First-principles data

Boltzmann equation in r²SCAN+rVV10 run on Ba3BiN [R-3m, rhombohedral], temperature: 300 finished: average relative linewidth ⟨Γ/ω⟩ at 300 K from the r2SCAN phonon Boltzmann equation = 9.08 %